Task: estimate the r²SCAN+rVV10 result for a surface O atom (bonded to Si; accepting an H bond from N, accepting 2 H bonds from O; level with the adsorbate-free surface's top heavy atom) beside reacted HNEt2 (turned into C4H12N (with H from the slab, with no bond to the surface)) on α-cristobalite SiO2(101) slab with single (Q3) silanols at a coverage of 4.9 nm⁻² (surface coverage 0.61 nm⁻²) (remark: other products may be lower).
Answer: d_O-Si 1.58 Å, minimum H-to-acceptor distance in H-bonds accepted from oxygen donors 2.12 Å and accepted H-bond length (H···acceptor, N donor) 1.45 Å